Calculated properties

r2SCAN+D3(BJ) predicts that Hg incorporated on the Tl sublattice in NaTl2AlF6 [No. 225] (site fraction 1/8) has a substitution energy E_sub of 2.50 eV.

r2SCAN+rVV10 predicts that a (100)-oriented CsK2OsO4 surface [No. 119] (16.0 Å thick film) has a magnetic moment per atom of 0.12 Bohr magnetons per atom.

HSE06 gives Sb incorporated on the Cd sublattice in ordered Mg0.5Cd0.25Zn0.25Te [No. 121] (site fraction 1/4) (remark: doubtful) a net magnetic moment of the simulation cell (spin only) of 0.500 Bohr magnetons and a maximum atom-resolved spin moment of 0.212 Bohr magnetons.

r2SCAN predicts that Ni incorporated on the Zn sublattice (next to 4 Ir and 4 Zn) in TaIrZn2 [No. 216] (site fraction 1/16) (remark: doubtful: the moment doesn't fit the electron count, so bands are partly filled on this k-mesh) has a net magnetic moment of the simulation cell (spin only) of 1.406 Bohr magnetons and a maximum atom-resolved spin moment of 0.558 Bohr magnetons.